Formula  Space group  Case  Functional  Ionisation energy [eV]
rhombohedral Al4NP3  R3m, No. 160  (11-20) face, 7.4 Å thick film  LDA  5.84